Simulation summary

| compound | case | functional | lattice constant a [Å] | mean distance to the nearest neighbour [Å] | height between the outermost atoms [Å] | spacing of the two layers' centres [Å] |
|---|---|---|---|---|---|---|
| CoSe | 2D sheet, bilayer, 0° twist, Se at the hollow site | r2SCAN+rVV10 | 3.684 | 2.263 | 9.235 | 6.184 |